We ran r2SCAN+rVV10//rev-vdW-DF2 on O2 dissociation (O2* → 2 O*) on Rh(211) with 1.7 preadsorbed Cp ligands per nm² (A = 1.78 nm²) (remark: the same calculation in rev-vdW-DF2 missed its lab check on clean surfaces' barriers; the search may have missed a lower arrangement of the layer; the slab's lower magnetic state isn't used; the clean surface's value is doubtful; the clean surface's cell may differ in width) and found that its TS energy shift, covered minus clean surface, gas-referenced is -0.22 eV.
We ran RPBE//rev-vdW-DF2 on the reaction Ru(CH2CHCHCH2)(CO)3* → Ru(CH2CHCHCH2)(CO)2* + CO* on Ru(0001) precovered with 10.1 O per nm² (1.59 nm² cell) (remark: the barrier may be too high, as the path starts above the reactants' lowest state; the saddle has no imaginary mode on a rigid slab; it binds differently on the clean surface) and found that its TS energy shift, covered minus clean surface, gas-referenced is 2.50 eV.
We ran RPBE//rev-vdW-DF2 on HCOOH(ads) → CHOH(ads) + O(ads) on Mo(110) at a (CH3)3CN precoverage of 2.9 nm⁻² (A = 1.75 nm²) (remark: the clean surface's cell may differ in width) and found that its TS energy shift, covered minus clean surface, gas-referenced is 0.76 eV.
When the reaction H2O2* → 2 OH* on Ir(111) precovered with 9.7 O per nm² (1.03 nm² cell) is calculated with rev-vdW-DF2 (remark: this method missed its lab check on clean surfaces' barriers; a structure isn't fully relaxed; the layer rearranges into a higher form than its reference, and a lower one may exist; the search may have missed a lower arrangement of the layer), the TS energy shift, covered minus clean surface, gas-referenced is 0.43 eV.